Computed values

Crystal	Symmetry	System	Theory	Remark	Result
kesterite Cu2ZnGeS4	I-4	-1% uniaxial strain along [110]	PET-OMat-S (machine-learned potential)	-	energy difference ΔE with respect to the unstrained lattice 0.567 meV atom⁻¹; applied uniaxial stress (σ > 0 for tension) -0.965 GPa
Ba3Ge4	Cmmm	-1.5% isotropic strain within the (001) plane	PBEsol	-	energy difference ΔE with respect to the unstrained lattice 2.744 meV atom⁻¹; average in-plane stress (tensile positive) -1.041 GPa
Al5B2P2As5	R3m	+3% isotropic strain within the (0001) plane	PBEsol	-	energy difference ΔE with respect to the unstrained lattice 17.80 meV atom⁻¹; average in-plane stress (tensile positive) 4.671 GPa
KNaTl2Cl8	I-4	uniaxial strain ε = -1% along [100]	r2SCAN	-	energy difference ΔE with respect to the unstrained lattice 0.235 meV atom⁻¹; applied uniaxial stress (σ > 0 for tension) -0.199 GPa
Rh3Zn	Imm2	+1.5% isotropic strain within the (100) plane	PET-MAD-S 1.6 (machine-learned potential)	-	energy difference ΔE with respect to the unstrained lattice 7.474 meV atom⁻¹; average in-plane stress (tensile positive) 5.738 GPa
Sr3Ru2O7	I4/mmm	-2.4% biaxial strain in the (001) plane	PBEsol	doubtful	energy difference ΔE with respect to the unstrained lattice 3.319 meV atom⁻¹; average in-plane stress (tensile positive) -4.274 GPa
Ti3Mo4	I4/mmm	-1.6% isotropic strain within the (001) plane	PET-MAD-S 1.6 (machine-learned potential)	-	energy difference ΔE with respect to the unstrained lattice 6.828 meV atom⁻¹; average in-plane stress (tensile positive) -4.394 GPa
C18H4Cl4As4S4	P-1	+1.5% uniaxial strain along [001]	rVV10	-	energy difference ΔE with respect to the unstrained lattice 0.315 meV atom⁻¹; applied uniaxial stress (σ > 0 for tension) 0.427 GPa
TaNb2VN4	Pmm2	(001)-plane biaxial strain: +3%, cell clamped out of plane	r²SCAN+rVV10	-	energy difference ΔE with respect to the unstrained lattice 46.81 meV atom⁻¹; average in-plane stress (tensile positive) 22.71 GPa
Ga4AlBAs6	P3m1	(11-20)-plane biaxial strain: +2%, cell clamped out of plane	GFN1-xTB (tight binding)	-	energy difference ΔE with respect to the unstrained lattice 8.199 meV atom⁻¹; average in-plane stress (tensile positive) 2.853 GPa
Ru7Rh2Ni	P3m1	(0001)-plane biaxial strain: -4.5%, cell clamped out of plane	MACE-MPA-0 (machine-learned potential)	-	energy difference ΔE with respect to the unstrained lattice 156.8 meV atom⁻¹; average in-plane stress (tensile positive) -45.14 GPa
HfCrN	P4/nmm	under uniaxial strain of +2% in the [001] direction, other dimensions fixed	PET-OMAD-S (machine-learned potential)	-	energy difference ΔE with respect to the unstrained lattice 5.697 meV atom⁻¹; applied uniaxial stress (σ > 0 for tension) 7.667 GPa